At the r²SCAN level, the (112̄0) surface plane of Ag₄AuIn (P3m1) (7.4 Å thick film) shows an average nearest-neighbor distance of 2.796 Å, a film thickness (nucleus to nucleus) of 6.857 Å and a shortest interatomic distance of 2.657 Å.
According to r²SCAN, the (101̄0) surface plane of Au₂GaSr (P6₃/mmc) (11.7 Å thick film) has an average nearest-neighbor distance of 2.773 Å, a film thickness (nucleus to nucleus) of 10.15 Å and a shortest interatomic distance of 2.612 Å.
At the r²SCAN level, the (100) surface plane of CuZr₈ (I4/mmm) (4.7 Å thick film) shows an average nearest-neighbor distance of 2.905 Å, a film thickness (nucleus to nucleus) of 3.060 Å and a shortest interatomic distance of 2.730 Å.
At the r²SCAN level, the (101̄0) surface plane of AgPd₅Sn₃ (P6₃/mcm) (13.7 Å thick film) shows an average nearest-neighbor distance of 2.695 Å, a film thickness (nucleus to nucleus) of 11.88 Å and a shortest interatomic distance of 2.600 Å.